Simulation summary

Task: estimate the r2SCAN with HSE06 band edges result for a H substitutional on N in Al<sub>7</sub>BN<sub>8</sub> (No. 8) (an ordered alloy, on the 2a site with 1 B + 3 Al neighbours at a mean 1.83 Å).
Answer: ZPL of the conduction-band-to-defect transition (initial charge state +1) 2.60 eV, reorganisation energy λ for electron capture by a centre of charge +1 1.08 eV, average phonon energy ⟨ħω⟩ for electron trapping at a defect of charge +1 129 meV, HR factor S, lower limit (e⁻ capture, charge state +1) 8.3, classical barrier for nonradiative electron capture in the +1 charge state 0.54 eV and luminescence band width at room temperature for capture of an electron by the defect with charge +1 0.89 eV

Task: estimate the RPBE on r2SCAN geometries result for Cu on Ir's site in IrO2 (P42/mnm) (remark: not checked against measurements; a structure wasn't relaxed in its final electronic state).
Answer: heat of solution of copper (references: bulk Cu and bulk Ir) 0.68 eV

Q: What does LC-ωPBE-D3(BJ)/SMD//B3LYP-D4 give for the F⁻-assisted aqueous reaction Si(NHSiH<sub>3</sub>)<sub>3</sub>-NH<sub>2</sub> + H2O (Si–N cleavage, silicon nitride cluster model) (3 further explicit waters, etchant at 1 mol/L, associative path) (remark: this method missed its lab check; the change with temperature is unreliable; ωB97M-V's Si-N barriers are far below those from measured etch rates)?
A: The log10 k (Eyring, per bond, k in s⁻¹, 80 °C, 1 M etchant) is -4.4.

Q: What does r2SCAN+rVV10 give for a single adatom of Mo on the Ir(111) substrate capped with one pseudomorphic Ru layer (remark: not checked against measurements; the program warned about an electronic state; the added element's arrangement is assumed)?
A: The lowest hopping diffusion barrier is 0.588 eV.

Q: What does r2SCAN+rVV10 give for perovskite SrTiO3 with 1 La for Sr and 1 Al for Ti in 4 formula units (lowest arrangement found, (001) film at 0% biaxial strain, space group P1) (remark: not checked against measurements; for one orientation of the dopants)?
A: The mean Al–X distance (X = bonded atom) is 1.921 angstrom, the d<sub>min</sub> of Al bonds is 1.914 angstrom, the effective number of neighbours coordinating aluminum is 6, the maximum Al displacement from the ideal position is 0.00 angstrom and the maximum O displacement from the ideal position is 0.31 angstrom.

Task: estimate the HSE06-D3(BJ)//r2SCAN+rVV10 result for the etch step (*Si)GeH3 + HCl(g) → *SiH + GeH3Cl(g) (HCl breaking the last Ge-Si back bond) on Si(111) capped by a monolayer of H, one on each topmost Si (1.15 nm² cell) (remark: r2SCAN+rVV10 missed its lab check on barriers).
Answer: activation energy from the adsorbed state 1.67 eV, E<sub>TS</sub> relative to the separated reactants 1.49 eV, reverse barrier from the adsorbed products 1.76 eV and overall barrier including desorption (largest rise from any state to a later one) 1.67 eV

Q: What does CCSD(T) with measured sublimation enthalpies give for the reaction RhH(PF3)4(g) + 2 H2O2(g) → Rh(s) + 4 POF3(g) + 5/2 H2(g)?
A: The change in enthalpy on reaction, ΔH, at 298 K is -7.74 eV.

Q: What does ωB97M-V//PBE0-D3(BJ) give for the gas-phase reaction GeBr4 → GeBr3 + Br?
A: The reaction enthalpy for bond cleavage at 298 K is 285.8 kJ/mol, the reaction Gibbs energy, Δ<sub>r</sub>G, at T = 298 K and p = 1 bar is 240 kJ/mol, the reaction Gibbs energy, Δ<sub>r</sub>G, at T = 500 K and p = 1 bar is 208 kJ/mol and the reaction Gibbs energy, Δ<sub>r</sub>G, at T = 700 K and p = 1 bar is 176 kJ/mol.

Q: What does r2SCAN meta-GGA give for substitutional Al on the Ti site in amorphous Ti<sub>38</sub>B<sub>25</sub>N<sub>37</sub> (mean over sites) (remark: not checked against measurements; a learned potential made the glass; sites were chosen for an easy hop of the host's atom)?
A: The binding energy with an adjacent titanium vacancy, positive when binding is favorable is 0.19 eV, the energy barrier for hopping into an adjacent Ti vacancy is 0.85 eV and the E<sub>a</sub>(vacancy hop) − E<sub>a</sub>(Ti self-hop), from barrier difference minus vacancy binding is -0.74 eV.

Q: What does r2SCAN meta-GGA give for the H–C complex (H<sub>i</sub>–C<sub>Si</sub>) in beta-trisilicon tetranitride (charge -1, Cs symmetry, local vibrational mode: the highest of 4 found about its light atoms, mainly a stretch of C-H) (remark: the defect has a further local mode, which wasn't calculated)?
A: The anharmonic fundamental frequency in the independent-mode approximation is 2882 cm^-1, the anharmonic v = 0 → 2 transition wavenumber is 5623 cm^-1, the anharmonic fundamental wavenumber with deuterium substituted for hydrogen is 2148 cm^-1, the ν(H)/ν(D) (anharmonic) is 1.342 and the relative anharmonic correction to the harmonic frequency is -4.7 %.

Task: estimate the HSE06 on r2SCAN+rVV10 geometries result for Pca2₁ Hf<sub>0.5</sub>Zr<sub>0.5</sub>O<sub>2</sub> with 6.25% Gd on cation sites, compensated by vacancies on 1.56% of O sites (clamped to the polar phase's (001) plane at +1% biaxial strain, in its own lowest orientation, one quasi-random Hf15Zr15Gd2O63 cell) (remark: not checked against measurements).
Answer: energy difference from the polar Pca2_1 film, E − E<sub>film</sub>(Pca2_1) -4.2 meV per formula unit

Q: What does PBE0-D3(BJ) give for the gas-phase reaction YCp2(CF3) → YCp2 + CF3 (remark: not checked against measurements)?
A: The reaction enthalpy for bond cleavage at 298 K is 338.7 kJ/mol and the reaction entropy ΔS<sub>r</sub> (298 K, 1 bar) is 172 J/(mol K).

Q: What does r2SCAN ΔSCF on HSE06 geometries give for a Ga atom (bonded to 4 O at 1.80 to 1.92 Å; 1.0 Å into the β-Ga2O3 from the interface) in a stack of amorphous SiO2 on β-Ga2O3(001) (remark: atoms' shifts narrowly missed their lab check; one small model of the interface)?
A: The Ga 2p XPS chemical shift from the mean line in the interior of the β-Ga<sub>2</sub>O<sub>3</sub> layer is 0.30 eV.

Task: estimate the binary-encounter-Bethe (BEB) theory on Hartree-Fock orbitals with an ωB97M-V threshold result for gaseous Sn(OH)4 (name: tetrahydroxotin) (remark: not checked against measurements).
Answer: maximum total electron ionization cross section σ<sub>max</sub> 9.73 Å² and electron energy at the ionization cross section maximum 93 eV

Task: estimate the PBE0-D3(BJ)//ωB97X-D3(BJ) result for the gas-phase ligand exchange MoO2Cl2 + SiH2Cl2 → MoH(O)2Cl + SiHCl3 (remark: not checked against measurements).
Answer: enthalpy of reaction at 298 K 36.6 kJ/mol

Task: estimate the r2SCAN meta-GGA result for a-In-Ga-Zn-O (In:Ga:Zn = 4:1:1) containing an O_i defect (at a site where it rests at charge 0 as a peroxide ion, with O bonded to In at 2.15 Å, In at 2.37 Å, and O bonded to In at 2.15 Å, In at 2.28 Å, In at 2.38 Å) (remark: a learned potential made the glass; not checked against measurements, and a related check on crystals missed; a single hole may be bound too weakly; one site in one model).
Answer: (0/-) thermodynamic transition level below the conduction band edge 0.09 eV, (-/2-) thermodynamic transition level below the conduction band edge 0.67 eV, (0/-) thermodynamic transition level above the valence band edge 1.04 eV and (-/2-) thermodynamic transition level above the valence band edge 0.46 eV

Q: What does r2SCAN with a full core hole give for an O atom (of a hydroxyl; neighbours Zn at 1.92 Å (which has 4 O), In at 2.18 Å (5 O); H at 0.990 Å; 0.99 Å from the defect) at interstitial H (charge +1; as a hydroxyl; nearest metals Zn at 2.4 Å, In at 2.5 Å, Ga at 2.5 Å, Ga at 2.5 Å and Zn at 2.6 Å) in amorphous In-Ga-Zn oxide (In:Ga:Zn = 2:1:2) (1 eV broadening, energy scale calibrated to ZnO's measured peak) (remark: such values missed their lab check; a learned potential made the glass)?
A: The O K-edge absorption threshold (taken at a cross-section of 0.25 Mb) is 533.72 eV, the centre of gravity of the oxygen K-edge X-ray absorption spectrum over 528–548 eV is 539.18 eV and the O K-edge absorption peak energy (single peak) is 538.1 eV.

Q: What does PBE0-D3(BJ)//ωB97X-D3(BJ) give for gaseous TiCp(OH)3 (name: (cyclopentadienyl)trihydroxotitanium) (remark: not checked against measurements)?
A: The vertical ionization potential is 9.01 eV, the adiabatic IP is 8.21 eV, the AEA is 0.52 eV and the vertical detachment energy (VDE) of the anion is 1.13 eV.

Task: estimate the optB88-vdW//rev-vdW-DF2 result for AlClI* → AlI* + Cl* on the Al-terminated Al<sub>3</sub>Ti(110) surface (remark: this method puts whole depositions too far uphill).
Answer: reaction energy at infinite separation of the adsorbed species 0.38 eV

Task: estimate the scalar-relativistic MP2 result for a pair of neutral Ca and Cs atoms in vacuum (lowest electronic state found, relative to the separate atoms) (remark: not checked against measurements).
Answer: V(r = 1.5 Å) 37.73 eV, V(r = 1.6 Å) 27.76 eV, V(r = 2 Å) 8.981 eV, V(r = 2.2 Å) 5.685 eV, V(r = 2.4 Å) 3.769 eV and V(r = 2.6 Å) 2.656 eV

Q: What does LAK on r2SCAN geometries give for an O atom (bonded to 2 Ga and 1 Zn; 3.30 Å from the defect) at an O vacancy holding one H (charge +1; as H on metal; the missing O was bonded to 1 In and 2 Zn; nearest metals Zn at 2.0 Å, In at 2.1 Å, Zn at 2.3 Å, Ga at 2.8 Å and Ga at 3.0 Å) in InGaZnO<sub>4</sub> in the amorphous state (remark: such values missed their lab check; a learned potential made the glass)?
A: The ¹⁷O NMR quadrupolar coupling parameter C_Q is 5.75 MHz.

Task: estimate the transition-state theory on rev-vdW-DF2//r2SCAN+rVV10 result for bis(tert-butylimido)bis(dimethylamido)molybdenum adsorbed on a full inhibitor layer of butanethiol (bound by BuSH → C4H9* + S* + ½ H2; 2.7 per nm²) on bare tungsten(110) (1.48 nm² cell) (remark: not checked against measurements; the inhibitors move aside, over an unknown barrier; with estimated vibrations).
Answer: log10(k<sub>des</sub>/s⁻¹) for molecular desorption at 150 °C 12.3

Q: What does harmonic transition-state theory on rev-vdW-DF2 give for the reaction Ni(acac)* → Ni* + acac* on Al/Ni-terminated NiAl(110) precovered with 12.8 Al per nm² (0.94 nm² cell, acac: acetylacetonate) (remark: this method missed its lab check on clean surfaces' barriers; the surface itself rearranges)?
A: The log10 k<sub>b</sub> (s⁻¹ per site, unit coverages) at 300 °C is 4.0.

Task: estimate the rev-vdW-DF2 result for the elementary step WF<sub>2</sub>(ads) + H(ads) → WF(ads) + HF(ads) on tetragonal WSi<sub>2</sub>(112) with Si termination (remark: this method puts whole depositions too far uphill).
Answer: reaction energy at infinite separation of the adsorbed species 0.78 eV